two-atom system of uncharged Co and Ag in free space, lowest electronic state found, head-on collision, by centre-of-mass energy
functional: scalar-relativistic LDA
remark: not checked against measurements
minimum internuclear distance at a collision energy of 1000 eV: 0.606 Å
minimum internuclear distance at a collision energy of 3000 eV: 0.4336 Å

two-atom system of uncharged S and K in free space, lowest electronic state found, head-on collision, by centre-of-mass energy
functional: scalar-relativistic PBE0
remark: not checked against measurements
minimum internuclear distance at a collision energy of 1 eV: 1.885 Å
minimum internuclear distance at a collision energy of 3 eV: 1.762 Å
minimum internuclear distance at a collision energy of 10 eV: 1.517 Å
minimum internuclear distance at a collision energy of 30 eV: 1.232 Å
minimum internuclear distance at a collision energy of 100 eV: 0.959 Å
minimum internuclear distance at a collision energy of 300 eV: 0.694 Å

two-atom system of uncharged Ca and Cr in free space, lowest electronic state found, head-on collision, by centre-of-mass energy
functional: scalar-relativistic MP2
remark: not checked against measurements; far from CCSD(T), as second order isn't enough
minimum internuclear distance at a collision energy of 3 eV: 1.906 Å
minimum internuclear distance at a collision energy of 10 eV: 1.441 Å

two-atom system of uncharged N and Sn in free space, lowest electronic state found, head-on collision, by centre-of-mass energy
functional: scalar-relativistic ωB97M-V
remark: not checked against measurements
minimum internuclear distance at a collision energy of 1000 eV: 0.4486 Å
minimum internuclear distance at a collision energy of 3000 eV: 0.2871 Å

two-atom system of uncharged Li and Fe in free space, lowest electronic state found, head-on collision, by centre-of-mass energy
functional: scalar-relativistic Hartree-Fock
remark: not checked against measurements
minimum internuclear distance at a collision energy of 3000 eV: 0.1493 Å

two-atom system of uncharged Cl and Cr in free space, lowest electronic state found, head-on collision, by centre-of-mass energy
functional: scalar-relativistic CCSD(T)
remark: not checked against measurements
minimum internuclear distance at a collision energy of 1 eV: 1.635 Å
minimum internuclear distance at a collision energy of 3 eV: 1.566 Å
minimum internuclear distance at a collision energy of 10 eV: 1.412 Å
minimum internuclear distance at a collision energy of 30 eV: 1.190 Å
minimum internuclear distance at a collision energy of 100 eV: 0.914 Å
minimum internuclear distance at a collision energy of 300 eV: 0.700 Å

two-atom system of uncharged N and Au in free space, lowest electronic state found, head-on collision, by centre-of-mass energy
functional: scalar-relativistic PBE0
remark: not checked against measurements
minimum internuclear distance at a collision energy of 1 eV: 1.495 Å
minimum internuclear distance at a collision energy of 3 eV: 1.422 Å
minimum internuclear distance at a collision energy of 10 eV: 1.281 Å
minimum internuclear distance at a collision energy of 30 eV: 1.103 Å
minimum internuclear distance at a collision energy of 100 eV: 0.878 Å
minimum internuclear distance at a collision energy of 300 eV: 0.678 Å

an isolated pair of neutral Mg and Ni atoms, lowest electronic state found, head-on collision, by centre-of-mass energy
functional: scalar-relativistic LDA
remark: not checked against measurements
minimum internuclear distance at a collision energy of 1 eV: 1.639 Å
minimum internuclear distance at a collision energy of 3 eV: 1.517 Å
minimum internuclear distance at a collision energy of 10 eV: 1.310 Å
minimum internuclear distance at a collision energy of 30 eV: 1.094 Å
minimum internuclear distance at a collision energy of 100 eV: 0.863 Å
minimum internuclear distance at a collision energy of 300 eV: 0.644 Å

two-atom system of uncharged Rh and W in free space, lowest electronic state found, head-on collision, by centre-of-mass energy
functional: scalar-relativistic CCSD(T)
remark: not checked against measurements; lacks spin-orbit coupling, which matters here
minimum internuclear distance at a collision energy of 1 eV: 1.678 Å
minimum internuclear distance at a collision energy of 3 eV: 1.637 Å
minimum internuclear distance at a collision energy of 10 eV: 1.531 Å
minimum internuclear distance at a collision energy of 30 eV: 1.374 Å
minimum internuclear distance at a collision energy of 100 eV: 1.158 Å

two-atom system of uncharged Sc and Ru in free space, lowest electronic state found, head-on collision, by centre-of-mass energy
functional: scalar-relativistic CCSD(T)
remark: not checked against measurements; less sure, as one determinant describes the pair poorly
minimum internuclear distance at a collision energy of 1 eV: 1.539 Å
minimum internuclear distance at a collision energy of 3 eV: 1.490 Å

two-atom system of uncharged P and Hg in free space, lowest electronic state found, head-on collision, by centre-of-mass energy
functional: scalar-relativistic MP2
remark: not checked against measurements
minimum internuclear distance at a collision energy of 1 eV: 2.187 Å
minimum internuclear distance at a collision energy of 3 eV: 1.861 Å
minimum internuclear distance at a collision energy of 10 eV: 1.600 Å
minimum internuclear distance at a collision energy of 30 eV: 1.347 Å
minimum internuclear distance at a collision energy of 100 eV: 1.071 Å
minimum internuclear distance at a collision energy of 300 eV: 0.837 Å

two-atom system of uncharged Ga and Tc in free space, lowest electronic state found, head-on collision, by centre-of-mass energy
functional: scalar-relativistic LDA
remark: not checked against measurements
minimum internuclear distance at a collision energy of 1 eV: 1.767 Å
minimum internuclear distance at a collision energy of 3 eV: 1.693 Å
minimum internuclear distance at a collision energy of 10 eV: 1.539 Å
minimum internuclear distance at a collision energy of 30 eV: 1.331 Å
minimum internuclear distance at a collision energy of 100 eV: 1.070 Å
minimum internuclear distance at a collision energy of 300 eV: 0.834 Å

two-atom system of uncharged Al and Sr in free space, lowest electronic state found, head-on collision, by centre-of-mass energy
functional: scalar-relativistic LDA
remark: not checked against measurements
minimum internuclear distance at a collision energy of 1 eV: 2.239 Å
minimum internuclear distance at a collision energy of 3 eV: 2.012 Å
minimum internuclear distance at a collision energy of 10 eV: 1.657 Å
minimum internuclear distance at a collision energy of 30 eV: 1.341 Å
minimum internuclear distance at a collision energy of 100 eV: 1.016 Å
minimum internuclear distance at a collision energy of 300 eV: 0.731 Å

two-atom system of uncharged Xe and Tl in free space, lowest electronic state found, head-on collision, by centre-of-mass energy
functional: scalar-relativistic LDA
remark: not checked against measurements
minimum internuclear distance at a collision energy of 300 eV: 1.051 Å
minimum internuclear distance at a collision energy of 1000 eV: 0.787 Å
minimum internuclear distance at a collision energy of 3000 eV: 0.577 Å

two-atom system of uncharged Si and Se in free space, lowest electronic state found, head-on collision, by centre-of-mass energy
functional: scalar-relativistic Hartree-Fock
remark: not checked against measurements
minimum internuclear distance at a collision energy of 1 eV: 1.643 Å
minimum internuclear distance at a collision energy of 3 eV: 1.582 Å
minimum internuclear distance at a collision energy of 10 eV: 1.445 Å
minimum internuclear distance at a collision energy of 30 eV: 1.245 Å
minimum internuclear distance at a collision energy of 100 eV: 0.957 Å
minimum internuclear distance at a collision energy of 300 eV: 0.713 Å

two-atom system of uncharged Sc and Re in free space, lowest electronic state found, head-on collision, by centre-of-mass energy
functional: scalar-relativistic MP2
remark: not checked against measurements
minimum internuclear distance at a collision energy of 300 eV: 0.837 Å
minimum internuclear distance at a collision energy of 1000 eV: 0.619 Å
minimum internuclear distance at a collision energy of 3000 eV: 0.4423 Å

two-atom system of uncharged Si and Mn in free space, lowest electronic state found, head-on collision, by centre-of-mass energy
functional: scalar-relativistic Hartree-Fock
remark: not checked against measurements
minimum internuclear distance at a collision energy of 1000 eV: 0.4474 Å
minimum internuclear distance at a collision energy of 3000 eV: 0.2948 Å

two-atom system of uncharged V and Tc in free space, lowest electronic state found, head-on collision, by centre-of-mass energy
functional: scalar-relativistic CCSD(T)
remark: not checked against measurements; less sure, as one determinant describes the pair poorly
minimum internuclear distance at a collision energy of 1 eV: 1.469 Å
minimum internuclear distance at a collision energy of 3 eV: 1.427 Å
minimum internuclear distance at a collision energy of 10 eV: 1.332 Å
minimum internuclear distance at a collision energy of 30 eV: 1.191 Å

two-atom system of uncharged K and Sb in free space, lowest electronic state found, head-on collision, by centre-of-mass energy
functional: scalar-relativistic CCSD(T)
remark: not checked against measurements
minimum internuclear distance at a collision energy of 1 eV: 2.408 Å
minimum internuclear distance at a collision energy of 3 eV: 2.150 Å
minimum internuclear distance at a collision energy of 10 eV: 1.775 Å
minimum internuclear distance at a collision energy of 30 eV: 1.466 Å
minimum internuclear distance at a collision energy of 100 eV: 1.142 Å
minimum internuclear distance at a collision energy of 300 eV: 0.853 Å

two-atom system of uncharged Co and Zr in free space, lowest electronic state found, head-on collision, by centre-of-mass energy
functional: scalar-relativistic LDA
remark: not checked against measurements
minimum internuclear distance at a collision energy of 1 eV: 1.460 Å
minimum internuclear distance at a collision energy of 3 eV: 1.423 Å
minimum internuclear distance at a collision energy of 10 eV: 1.332 Å
minimum internuclear distance at a collision energy of 30 eV: 1.190 Å
minimum internuclear distance at a collision energy of 100 eV: 0.986 Å
minimum internuclear distance at a collision energy of 300 eV: 0.792 Å

two-atom system of uncharged Pt and Pb in free space, lowest electronic state found, head-on collision, by centre-of-mass energy
functional: scalar-relativistic ωB97M-V
remark: not checked against measurements; lacks spin-orbit coupling, which matters here
minimum internuclear distance at a collision energy of 1 eV: 1.963 Å
minimum internuclear distance at a collision energy of 3 eV: 1.900 Å
minimum internuclear distance at a collision energy of 10 eV: 1.764 Å
minimum internuclear distance at a collision energy of 30 eV: 1.573 Å
minimum internuclear distance at a collision energy of 100 eV: 1.310 Å

two-atom system of uncharged Nb and Rh in free space, lowest electronic state found, head-on collision, by centre-of-mass energy
functional: scalar-relativistic MP2
remark: not checked against measurements; less sure, as one determinant describes the pair poorly; far from CCSD(T), as second order isn't enough
minimum internuclear distance at a collision energy of 1 eV: 1.587 Å
minimum internuclear distance at a collision energy of 3 eV: 1.552 Å

two-atom system of uncharged S and Se in free space, lowest electronic state found, head-on collision, by centre-of-mass energy
functional: scalar-relativistic Hartree-Fock
remark: not checked against measurements
minimum internuclear distance at a collision energy of 1000 eV: 0.515 Å
minimum internuclear distance at a collision energy of 3000 eV: 0.3394 Å

two-atom system of uncharged Br and Pt in free space, lowest electronic state found, head-on collision, by centre-of-mass energy
functional: scalar-relativistic LDA
remark: not checked against measurements; lacks spin-orbit coupling, which matters here
minimum internuclear distance at a collision energy of 1 eV: 1.743 Å
minimum internuclear distance at a collision energy of 3 eV: 1.690 Å
minimum internuclear distance at a collision energy of 10 eV: 1.569 Å
minimum internuclear distance at a collision energy of 30 eV: 1.394 Å
minimum internuclear distance at a collision energy of 100 eV: 1.158 Å